Calculated properties

PBEsol gives D022-GaMn$_3$ (#139) ([001] axis strained by +2%, remaining dimensions unchanged) a magnetic moment of 0.4 μB per atom. Measurements on unstrained GaMn3 (tetragonal D0_22, I4/mmm) find a saturation moment per atom of 0.25 μB (approximate value).

HSE06 gives Cu$_4$Ti$_3$ (#139) ((001) biaxial strain, ε = -1%) a magnetic moment of 0.1 μB per atom.

HSE06 gives Fe$_4$Eu$_2$AsP$_3$ (#38) (at the lattice parameters of Eu$_2$Pd$_4$AsP$_3$) a magnetic moment of 2.6 μB per atom.

r2SCAN+D3(BJ) predicts that AuCuF$_4$ (#12) has a magnetic moment of 0.0 μB per atom.